First-principles data

a-Hf0.9Zr0.1O2/Si gate stack / r2SCAN with hybrid band edges (remark: a learned potential made the glass; this method failed its lab check) / conduction-edge offset (Hf0.9Zr0.1O2 minus Si): 1.395 eV / valence-edge offset (barrier for holes from Si into Hf0.9Zr0.1O2): 3.613 eV
crystalline Nb3AlN4 on amorphous ZrO2 with 2 O/nm² between them / DFT (r2SCAN) (remark: a learned potential made the glass) / metal work function after separation from the dielectric: 4.506 eV / unrelaxed work of adhesion: 3.253 J/m²
Fm-3m ThGe(100) on Fm-3m VN(100) / r2SCAN+rVV10 / work of separation: 1.62 J/m² / shortest film–substrate distance: 2.45 Å / contact potential difference: 0.12 eV
PbHfO3/SrZrO3 heterostructure on a (001) PbHfO3 substrate / a dielectric-dependent hybrid + SOC / valence band step from SrZrO3 to PbHfO3: 1.219 eV / calculated bandgap of PbHfO3: 3.484 eV / calculated bandgap of SrZrO3: 5.925 eV
Al0.5625Ga0.4375Sb/AlSb heterostructure on a (001) InAs substrate / HSE06 + SOC / conduction band step from Al0.5625Ga0.4375Sb to AlSb: -0.005 eV / valence band step from AlSb to Al0.5625Ga0.4375Sb: 0.201 eV / calculated bandgap of Al0.5625Ga0.4375Sb: 1.224 eV / calculated bandgap of AlSb: 1.419 eV
largely disordered AuRu/a-HfO2 interface, with 7 O/nm² at the interface / DFT (r2SCAN) (remark: a learned potential made the glass; this method failed its lab check) / effective metal work function: 6.031 eV
stack of two SnBi2Te4 monolayers / r2SCAN+rVV10 (remark: this method failed a lab check: work of separation) / work of separation: 0.309 J/m²
Zn deposited on GaAs (110) / r2SCAN with HSE06 band edges (remark: this method failed a lab check: a barrier's change between two contacts on one III–V crystal; this method failed a lab check: a barrier's change between two nitrides or other such compounds on Si or Ge) / n-type SBH: 0.62 eV / p-type SBH: 0.60 eV; vs experiment: Zn on GaAs: Schottky barrier for electrons 0.81 eV (film, 1e+16 carriers per cm³, MOCVD-grown GaAs, metal deposited in UHV, I-V), Schottky barrier for holes 0.35 eV (p-type, after heat-induced Zn penetration of native oxide)
P4/nmm ThOSe (001) on F-43m AlAs (100) / r2SCAN+rVV10 / work of separation: 0.98 J/m² / shortest film–substrate distance: 2.59 Å / interface dipole Δ: -0.45 eV
ZnO (10−10)/Bi (0001) interface / r2SCAN+rVV10 / film–substrate separation: 2.48 Å
crystalline Pt3Ta/a-HfO2 interface / DFT (r2SCAN) (remark: a learned potential made the glass) / metal work function after separation from the dielectric: 4.803 eV / unrelaxed work of adhesion: 3.288 J/m²
Sr(111) on ScN(001) (rock salt structure) / r2SCAN+rVV10 (remark: this method failed its lab check) / work of separation: 0.65 J/m² / adhesion energy Wad (capped at twice the metal's surface energy): 0.65 J/m² / wetting angle θ: 59 deg
F-43m CdS(111)A on P-62m CaAgP(10-10) / r2SCAN+rVV10 with HSE06 band edges / valence band step from CaAgP to CdS: -1.99 eV / conduction band step from CaAgP to CdS: -0.02 eV
MgF2 (101)/Ir (111) interface / r2SCAN+rVV10 with HSE06 band edges / n-type SBH: 4.05 eV
graphite/single-layer MoSe2 contact / r2SCAN+rVV10 with HSE06 band edges (remark: this method failed a lab check: a barrier's change between two contacts, against spectra) / n-type SBH: 0.693 eV / p-type SBH: 1.112 eV
Al0.25Ga0.75N/Al0.6875Ga0.3125N heterostructure on a (0001) GaN substrate / HSE06 + SOC / conduction band step from Al0.25Ga0.75N to Al0.6875Ga0.3125N: 0.545 eV / calculated bandgap of Al0.25Ga0.75N: 3.683 eV / calculated bandgap of Al0.6875Ga0.3125N: 4.447 eV
I-42d CuBSe2 (101) on P-4m2 Ga2AsP (112) [zincblende (110)] / r2SCAN+rVV10 / work of separation: 0.98 J/m² / shortest film–substrate distance: 2.17 Å / interface dipole Δ: -0.10 eV
RuB2 deposited on Si (001) / DFT (r2SCAN) / interface energy: 1.13 J/m²
Pnma GeS(100) on P-3m1 TiS2(0001) / r2SCAN+rVV10 with HSE06 band edges / valence band step from TiS2 to GeS: 0.12 eV / conduction band step from TiS2 to GeS: 1.20 eV
P42/mnm MoO2 (100) on C2/m Y2Si2O7 (110) / r2SCAN+rVV10 (remark: this method failed a lab check: work of separation) / work of separation: 1.06 J/m²
substitutional Sb on the Ge/Si site at the C49-TiSi2(010)/Si0.5Ge0.5(001) interface, 1.62 x 10^14 cm^-2 / DFT (r2SCAN) (remark: a lone dopant may differ; an idealized interface; this method failed its lab check) / E(X_Si, bulk C49-TiSi2) − E(main interface site): 1.88 eV
interfacial Ga-site Ge in the InAs/GaSb(001) heterostructure, 1.33 x 10^14 cm^-2 / DFT (r2SCAN) / E_seg (relative to bulk GaSb): -0.02 eV
Ga in place of Si at the interface of SiO2 on Si(001), abrupt model, 1.69×10¹⁴ per cm² / DFT (r2SCAN) (remark: a nearly equal site gives another shift; an idealized interface; this method failed its lab check) / interfacial segregation energy (Si bulk reference): -0.08 eV
R-3c LaCuO3 (10-14) on P42/mnm IrO2 (100) / r2SCAN+rVV10 / work of separation: 3.23 J/m² / shortest film–substrate distance: 1.89 Å / contact potential difference: -0.28 eV